Simulation summary

[GGA-PBEsol] TiCu2Al (space group Fm-3m): density of states N(E) averaged over approximately EF ± 0.2 eV = 0.417 states/eV per atom, mean magnitude of the group velocity on the Fermi surface = 5.055 10⁵ m/s
[GGA-PBEsol] CdInAlO4 (space group No. 74), same cell size and shape as MgInAlO4: calculated minimum direct energy gap = 1.795 eV
[HSE06] zinc blende Si0.5Ge0.5 (space group No. 216), +1.5% uniaxial deformation along [110]: lowest Γ-point phonon frequency excluding acoustic modes (imaginary reported as negative) = 415.6 cm^-1
[B3LYP] cadmium metaborate (space group No. 66): Debye temperature derived from elastic moduli = 485.0 K
[r²SCAN] BaNaAuF6 (space group C2) (remark: without LO-TO splitting): top zone-centre optical mode = 630 cm^-1
[vdW-DF-cx] H2Hg2O3 (space group No. 164), same cell size and shape as H2Cd2O3: density of states N(E) averaged over approximately EF ± 0.2 eV = 0.232 states/eV per atom
[r2SCAN+D3(BJ)] BiIn3Se6 (space group No. 6): density ρ = 6.334 g/cc, mean NN distance = 2.677 angstrom, lattice parameter a = 6.949 angstrom, unit-cell edge length b = 4.008 angstrom, cell length c = 10.03 angstrom, β (conventional cell) = 105.3 deg
[PBEsol+SOC] ScHgZnAl (space group No. 216): bulk modulus B = 89 GPa